[RPBE] Al at the Σ5 (310)[001] symmetric tilt grain boundary in fcc Cu, one solute atom per 0.81 nm² (remark: the same calculation in r2SCAN missed its lab check): min E_seg vs. substitutional solute in bulk Cu (E_seg < 0: segregation favored) = -0.10 eV
[r2SCAN] interfacial Co at coincident Cu(111)/w-AlN(000-1) (N-terminated), substituting on the most open Cu site, one solute atom per 0.72 nm², matched at 13:9 surface cells, rotated by 13.9°, AlN strained by -2.2% and -2.2% (remark: not checked against measurements; an idealized interface, with no sites tried inside the AlN): segregation energy ΔE_seg from a bulk Cu substitutional site (negative if bound) = -0.06 eV
[PBEsol] Bi at the Cu/β-Si3N4 coincidence phase boundary, (111) plane of Cu against (0001) plane of β-Si3N4, one impurity atom per 0.50 nm², near-coincidence match of 9:1 surface cells, in-plane rotation 0°, misfit accommodated by straining Si3N4 -0.3% and -0.3% (remark: not checked against measurements; an idealized interface, with no sites tried inside the Si3N4): min E_seg vs. substitutional solute in bulk Cu (E_seg < 0: segregation favored) = -0.95 eV
[r2SCAN] In at the Ta-terminated Cu(111)/B1-TaN(111) coincidence interface, substituting on the most open Cu site, one solute atom per 0.72 nm², matched at 13:9 surface cells, rotated by 13.9°, TaN strained by -2.3% and -2.3% (remark: not checked against measurements; an idealized interface, with no sites tried inside the TaN; the partner has distorted): segregation energy ΔE_seg from a bulk Cu substitutional site (negative if bound) = -0.14 eV
[r2SCAN] Hf at the coincidence interface of Cu(111) with Ru(0001), substituting on the most compressed Cu site, one solute atom per 0.72 nm², matched at 13:12 surface cells, rotated by 16.1°, Ru strained by -2.7% and -2.7% (remark: not checked against measurements; an idealized interface, with no sites tried inside the Ru): segregation energy ΔE_seg from a bulk Cu substitutional site (negative if bound) = -0.02 eV
[r2SCAN] Ru at the Cu(111)‖3C-SiC(111) coincidence interface, SiC being Si-terminated, substitutional solute on the Cu sublattice at 0.6 Å from the interfacial plane, 0.72 nm² per solute, 13:9 supercell matching, rotation 13.9°, in-plane strain in SiC of -1.4% and -1.4% (remark: not checked against measurements; an idealized interface, with no sites tried inside the SiC): segregation energy ΔE_seg from a bulk Cu substitutional site (negative if bound) = -0.68 eV
[RPBE] Mg at the coincidence interface of Cu(111) with Ti-terminated TiN(111), one solute atom per 0.66 nm², matched at 4:3 surface cells, rotated by 30°, TiN strained by -2.4% and -2.4% (remark: not checked against measurements; an idealized interface, with no sites tried inside the TiN): min E_seg vs. substitutional solute in bulk Cu (E_seg < 0: segregation favored) = -0.06 eV
[RPBE] palladium at the coincidence-lattice interface of copper (111) with the oxygen-terminated (0001) face of α-quartz SiO2, one impurity atom per 0.66 nm², near-coincidence match of 4:1 surface cells, in-plane rotation 0°, misfit accommodated by straining SiO2 2.8% and 2.8% (remark: not checked against measurements; an idealized interface, with no sites tried inside the SiO2): min E_seg vs. substitutional solute in bulk Cu (E_seg < 0: segregation favored) = 0.06 eV